Sc4CS3 (space group Cmmm) | LDA | density of states within about 0.4 eV of the Fermi level: 0.338 states/eV per atom
γ-Ta2Ba4O9 (space group P63/m), Hf on the Ba site (site 2 of 3), 1/8 substitution | r2SCAN (remark: doubtful: the moment doesn't fit the electron count, so bands are partly filled on this k-mesh) | net spin moment of the cell: 0.500 μB | largest spin moment on one atom: 0.112 μB
NbHf4S10 (space group C2/m), Sb on the S site (site 3 of 5), 1/30 substitution | rVV10 | density of states within about 0.4 eV of the Fermi level: 0.226 states/eV per atom
AgLiCdSiS4 (space group I-4) | r2SCAN | volume: 21.3 Å³ per atom
ZnHgCdS3 (space group Pmm2) | r2SCAN | lattice constant a: 4.022 Å | lattice constant b: 12.15 Å | lattice constant c: 5.759 Å
CaAu7 (space group Fm-3m) | MS-B86bl | density of states within about 0.4 eV of the Fermi level: 0.335 states/eV per atom
PdMnNb2 (space group P4/mmm) | HSE06 (remark: doubtful: it includes the strain energy of another functional's geometry) | formation energy: 0.16 eV per atom
Zr3Pt2PdZn3 (space group P31m), Al substituting for Zn, 1 in 9 | HSE06 | density of states within about 0.4 eV of the Fermi level: 0.490 states/eV per atom
Cd4Te2SSe (space group Cm) | PBEsol | volume: 30.2 Å³ per atom
FrK2Ag2AuBi2 (space group C2/m) | HSE06 | formation energy: -0.37 eV per atom
NbLaMg2N4 (space group Pmn21) | HSE06 | lattice constant a: 7.370 Å | lattice constant b: 5.954 Å | lattice constant c: 5.444 Å
Au4BaAs2 (space group C2/m) | AM05 (remark: doubtful: it includes the strain energy of another functional's geometry) | formation energy: -0.22 eV per atom
PtCr3N (space group R-3m) | r2SCAN (remark: not the ground state; doubtful) | density of states within about 0.4 eV of the Fermi level: 1.220 states/eV per atom
Ag3Au (space group C2/m) | PBEsol | density of states within about 0.2 eV of the Fermi level: 0.243 states/eV per atom | mean Fermi velocity: 12.33 10⁵ m/s
(11-20) In2SrP2 surface (space group R-3m), film thickness 6.1 Å | HSE06 | computed smallest direct gap: 0.309 eV
Al4CuCo2Ru (space group P4/mmm), Au on the Co site (site 1 of 2), 1/8 substitution | OFR2 | density of states within about 0.4 eV of the Fermi level: 0.360 states/eV per atom
Fe3Si (space group Fm-3m), Mn on the Fe site (next to 4 Fe and 4 Si), Mn doping level: 16.7% | PBEsol | lattice constant a: 5.523 Å | mean distance from the doped site to its 8 nearest neighbours: 2.397 Å | change in volume per atom: -0.307 %
Ti2Ag3 (space group P4/nmm), (100) surface, 5.0 Å film | PBEsol | work function: 3.92 eV
YHSe2, 2D sheet | TASK | electron affinity: 3.42 eV
GaRuMg, thin (110)-oriented layer, approximately 14 Å thick, with Al on the outermost Ga sites | PBEsol | density of states within about 0.2 eV of the Fermi level: 0.549 states/eV per atom
Y2Ge (space group P31m), neutral Y vacancy (12-fold site), 27-atom cell, Y-rich | PET-OMat-S (machine-learned potential) | formation energy: 1.52 eV
GaSc2Y2N5 (space group R-3m), neutral missing Y atom, calculated in a cell of 30 atoms | r2SCAN (remark: doubtful: the moment doesn't fit the electron count, so bands are partly filled on this k-mesh) | net spin moment of the cell: 1.935 μB | largest spin moment on one atom: 0.352 μB
SnGe10Si (space group Cm), neutral interstitial Si, calculated in a cell of 36 atoms | r2SCAN | largest shift of a host atom: 0.206 Å
orthorhombic CuGeO3 | r2SCAN+rVV10 | largest spin moment on one atom: 0.688 μB
(100) InNi2La2 surface (space group P4/mbm), film thickness 11.3 Å | PBEsol | work function: 2.73 eV
Al4TaTi3 (space group C2/m), neutral H interstitial defect, relative to the pure elements, supercell of 32 atoms | PBEsol | formation energy: -0.16 eV
Hf2MoSi2 (space group P4/mbm), (101) surface, 11.4 Å film | r2SCAN | mean distance to the nearest neighbour: 2.533 Å | distance between the film's outermost nuclei: 10.66 Å | shortest distance between two atoms: 2.356 Å
Sc5O2 (space group C2/c), C on the O site, C doping level: 12.5% | r2SCAN | lattice constant a: 14.32 Å | lattice constant b: 5.548 Å | lattice constant c: 6.156 Å | mean distance from the doped site to its 6 nearest neighbours: 2.275 Å | change in volume per atom: 1.009 %
Sn2Ge13Si (space group Cm), neutral interstitial Ge, relative to the pure elements, supercell of 32 atoms | PET-OMat-S (machine-learned potential) | formation energy: 2.61 eV
(100) NbSe4 surface (space group P4/mcc), film thickness 11.8 Å | HSE06 | density of states within about 0.2 eV of the Fermi level: 0.327 states/eV per atom
PbSnCd2As2Sb2 (space group C2) | revTPSS (remark: doubtful: it includes the strain energy of another functional's geometry) | energy of mixing from CdSnAsSb and CdPbAsSb in the I212121 structure: -0.154 meV/atom
(100) Zn4HgTe5 surface (space group Imm2), film thickness 8.7 Å | vdW-DF3-opt1 (remark: doubtful: it includes the strain energy of another functional's geometry) | surface energy: 0.37 J/m²